Computed values

compound; space group; system; theory; remark; result
polar Pca2₁ ZrO2 containing Ga on 6.25% of cation sites together with compensating O-site vacancies on 1.56% of O sites; -; (111) film at +1% biaxial strain, one quasi-random Zr30Ga2O63 cell, uniform polarization reversal with the polar and spacer layers swapping roles; HSE06 on r2SCAN+rVV10 geometries; -; calculated band gap (at the transition state) 5.2 eV
wurtzite AlN; P63mc; C on N's site next to C on N's site, charge +3, spin 1/2, about Cs symmetry, nucleus: Al with 3 N at 1.85 to 1.86 Å and 2 C at 2.05 to 2.30 Å, 2.05 Å from the atom with the most spin; r2SCAN on HSE06 geometries; -; "²⁷Al quadrupolar coupling constant 12.1 MHz; site spin magnetisation (Voronoi-cell integration) 0.067 electrons"
m-phase HfO2(001) contacted on both sides by Ti3AlC(001); -; "Al atom (bonded to 11 Ti at 2.81 to 2.97 Å; 3.1 Å from the defect's centre; 4.1 Å into the electrode from the electrode's other outer plane) at a Ti vacancy (4.1 Å into the electrode from the electrode's outer plane) in a stack"; PBEsol ΔSCF on r2SCAN geometries; "atoms' shifts narrowly missed their lab check; one small model of the interface; the stack's own moments are left out; the frozen core made Al's shifts 12% off in test molecules"; "Al 2p core-level shift (CLS) referenced to the mean binding energy within the electrode in the absence of the defect -0.15 eV; Al 2p ΔBE (initial-state part, ref. mean BE inside the electrode without the defect) -0.11 eV; total minus initial-state Al 2p core-level shift, both measured from the mean line inside the electrode in the defect-free model -0.04 eV"
W; Im-3m; Y on W's site at the ⟨100⟩ edge dislocation, Burgers vector ⟨100⟩, line along ⟨011⟩, glide plane (011), one defect per 8.9 Å of line; DFT (PBEsol); the same calculation in r2SCAN missed its lab check; segregation energy to the dislocation, sign chosen so that positive means attraction 2.92 eV
O vacancy near the SiO2/Si(001) interface (model 3); -; 0.4 Å into the amorphous SiO2 from interface 1, at a site bonded to 2 Si; HISS; "one site in one model; a metastable level in HSE06; the same calculation in HSE06 missed its lab check"; E(+2/+1) − EV, with EV of Si 0.38 eV
bare ZrN(100) surface; -; ordered monolayer of the carboxylic acid C5H10O2 (R-COOH → RCOO* + ½ H2, R = butyl), 4.77 molecules per nm², 1 per cell; rev-vdW-DF2; this kind of calculation missed its lab check; ML thickness (top atom of uncoated substrate to top atom of film, leaving out H) 7.1 Å
α-quartz SiO2(0001) with 9.7 F per nm²; -; "O atom (bonded to H and C, and to Si of the surface; donating an H bond to F) of intact adsorbed MeOH, coverage 0.70 per nm²"; HSE06 ΔSCF on r2SCAN+rVV10 geometries; its lab check passed, but had no case like this; "O 1s core ionization energy (relative to the vacuum level of the surface with no adsorbate, calibrated using one experimental peak) 540.26 eV; O 1s core-level shift with respect to the substrate line 1.26 eV"
a-In–Ga–Zn–O with cation ratio In:Ga:Zn = 1:4:1; -; "O atom (neighbours Ga at 1.80 Å (which has 4 O), Ga at 2.00 Å (5 O), In at 2.15 Å (6 O); 3.67 Å from the defect) at an O vacancy holding one H (charge -1; as H on metal; the missing O was bonded to 1 In, 2 Ga and 1 Zn; nearest metals Ga at 1.7 Å, Zn at 2.1 Å, In at 2.3 Å, Ga at 2.6 Å and Ga at 3.4 Å)"; r2SCAN ΔSCF; "not checked against measurements; a learned potential made the glass; metals trap two of the electrons, and in HSE06 such forms are almost never as stable as charge +1; includes a lasting rearrangement of the glass; without the cell's charged background, about 0.2 eV higher per unit of positive charge"; ΔBE(O 1s) relative to the O mean in the defect-free film -0.49 eV
Si(100)-p(2×2) (clean, buckled dimers); -; intact adsorbed MoCl5, coverage 0.85 per nm²; r2SCAN on r2SCAN+rVV10 geometries; "may be in another magnetic state; at best metastable, as a reacted form is lower"; ΔE_vac relative to the adsorbate-free surface 0.12 eV
clean β-Si3N4(10-10) surface; -; "surface N atom (bonded to 4 Si; 1.9 Å below the adsorbate-free surface's top heavy atom) beside intact adsorbed acetic acid, coverage 0.76 per nm²"; HSE06 ΔSCF on r2SCAN+rVV10 geometries; "its lab check passed, but had no case like this; at best metastable, as a reacted form is lower; a bond of the surface opens"; "N 1s core ionization energy (relative to the vacuum level of the surface with no adsorbate, calibrated using one experimental peak) 404.43 eV; N 1s core-level shift with respect to the substrate line 0.84 eV"
a-InGaO (In:Ga = 1:2); -; "In atom (bonded to 5 O; 3.56 Å from the defect) at interstitial H (charge +1; as a hydroxyl; nearest metals Ga at 2.5 Å, Ga at 2.6 Å, Ga at 2.8 Å, Ga at 2.9 Å and In at 3.1 Å)"; LAK on r2SCAN geometries; "such values missed their lab check, which had only other elements; a learned potential made the glass; includes a lasting rearrangement of the glass"; C_Q (e²qQ/h) of ¹¹⁵In 210 MHz
hydroxylated m-HfO2(-111) slab with 2.3 singly coordinated and 2.3 bridge-bonded OH groups per nm² of surface; -; C atom (bonded to 4 C) of intact adsorbed dicobalt hexacarbonyl tert-butylacetylene, coverage 0.76 per nm²; r2SCAN on r2SCAN+rVV10 geometries; -; ground-state Bader charge of C 0.15 e
exit-channel complex of the gas-phase protolysis WF6 + CH3C(O)OH ⟶ W(CH3C(O)O)F5 + HF; -; singlet; ωB97X-D3(BJ); -; "S − S(separated reactants) at 298 K and 1 bar -137.8 J/(mol K); Hirshfeld group charge Q of the atoms originating from the first reactant -0.16 e"
a-In–Ga–Zn–O with cation ratio In:Ga:Zn = 10:1:1; -; O atom (neighbours In at 2.07 Å (which has 5 O), In at 2.12 Å (5 O), In at 2.18 Å (6 O), In at 2.22 Å (6 O)), defect-free, quenched sample 6, 1 eV broadening, energy scale calibrated to ZnO's measured peak; r2SCAN with half a core hole; "not checked against measurements; a learned potential made the glass"; "absolute height of the 1st of 4 peaks in the oxygen K-edge absorption spectrum 1.19 Mb; O K-edge absorption cross section at the 2nd of 4 peaks 0.91 Mb; O K-edge XAS peak height (absolute cross section, 3rd of 4 peaks) 0.88 Mb; O K-edge absorption cross section at the 4th of 4 peaks 0.76 Mb"
amorphous Si2N2O with surface densities of 1.7 NH2, 3.4 OH and 3.4 NH per nm²; -; Ga atom (bonded to 3 C, and to O of the surface) of intact adsorbed GaMe3, coverage 0.85 per nm²; PBEsol ΔSCF on r2SCAN+rVV10 geometries; "not checked against measurements; one small patch, and a learned potential made the glass; the surface is metastable, as it has a lower form"; Ga 2p3/2 CLS (ref. Ga bound to 3 C in GaMe3 gas) -1.92 eV
C-type yttrium oxide; -; substitutional Ge impurity at the Y site, on the Y site with 6 O neighbours at a mean 2.28 Å, net spin 1 μB at charge -2 and 0 μB at charge -3; DD-r2SCAN; such barriers missed their lab check, and real ones can be far lower; "height of the crossing point above the initial-state minimum in the configuration coordinate diagram, electron capture at q = -2 0.02 eV; Marcus barrier for conduction-band electron capture by the -2 charge state 0.02 eV"
an extra Co atom in amorphous GeS2; -; mean over cells' lowest sites; PBEsol on r2SCAN geometries; "not checked against measurements; a learned potential made the glass; the guest binds to a flaw of the glass in some cells; charge or spin leaves the guest in some cells; an electronic state is unsure; this method may prefer other sites; inside a band"; trap level Et − Ev (3+/2+) -0.80 eV
NiF2(s); P42/mnm; etch reaction NiF2(s) + 2 HCOOH(g) → Ni(HCOO)2(g) + 2 HF(g); r2SCAN+rVV10; another spin state is close in energy; ΔE_rxn per atom removed (overall reaction) 2.73 eV
reaction Ru(CH2CHCHCH2)(PhEt)* → Ru(PhEt)* + CH2CHCHCH2* on Ru(10-15) precovered with 11.8 H per nm²; -; 1.69 nm² cell, PhEt: ethylbenzene; harmonic transition-state theory on RPBE//rev-vdW-DF2; may be too fast, as any rise to the separated fragments isn't counted; log10 γ (reaction probability per gas-phase collision with the surface, no blocking by the layer, 300 °C) -8.6
an α-In2Se3-type monolayer of AlGaSeTe2 (Te-Al-Se-Ga-Te from the bottom); -; relaxed from a polar start, fourfold metal below and sixfold above; DFT (PBEsol); "not checked against measurements; the polar form is unstable; another form is lower than the polar one"; "vacuum-aligned VBM (upper-side vacuum) -5.407 eV; energy of the conduction band bottom with the top-side vacuum level set to zero -4.878 eV"
hexagonal germanium dioxide; -; substitutional Hf impurity at the Ge site, charge 0; r2SCAN meta-GGA; such values missed their lab check; "mean initial-state O 1s binding energy shift of 4 atoms at 1.9 Å from the defect centre, relative to the pristine crystal -0.58 eV; mean initial-state O 1s binding energy shift of 2 atoms at 3.3 Å from the defect centre, relative to the pristine crystal 0.14 eV; mean initial-state Ge 2p binding energy shift of 4 atoms at 3.3 Å from the defect centre, relative to the pristine crystal -0.16 eV; mean initial-state O 1s binding energy shift of 2 atoms at 3.4 Å from the defect centre, relative to the pristine crystal -0.08 eV; mean initial-state O 1s binding energy shift of 2 atoms at 3.7 Å from the defect centre, relative to the pristine crystal -0.01 eV; initial-state ΔBE(O 1s) vs. defect-free crystal (single atom at r = 4.1 Å from defect center) 0.01 eV"
zinc oxide (ZnO); -; substitutional Ce impurity at the Zn site, charge +2, no free-carrier scattering, 1e20 defects/cm³, averaged over directions; PBEsol (partly with r2SCAN force constants) + T-matrix and Boltzmann transport; "the same calculation in r2SCAN missed its lab check on dopants that give free carriers; the defect's scattering is probably a little low"; "kL (T = 300 K, boundary scattering length 20 nm) 7.75 W/mK; kL (T = 300 K, boundary scattering length 100 nm) 12.3 W/mK; kL (T = 300 K, boundary scattering length 1000 nm) 16.6 W/mK"
wurtzite GaN with Li on 8.33% of the cation sites and Zr on 16.7% of the cation sites; -; stress-free, one quasi-random Ga36Zr8Li4N48 cell; r2SCAN meta-GGA; not checked against measurements; piezoelectrically stiffened longitudinal sound velocity along the c axis 6.92 km s⁻¹
C diffusion along the coincidence interface of Cu(111) with bcc Ta(110); -; matched at 14:10 surface cells, rotated by 10.2°, Ta strained by 3.1% and -2.7%; DFT (PBEsol); "the same calculation in r2SCAN missed its lab check; an idealized interface; may depend on the cell's width; the defect probably lies lower away from the interface"; interstitial carbon energy relative to the most stable carbon state there 0.00 eV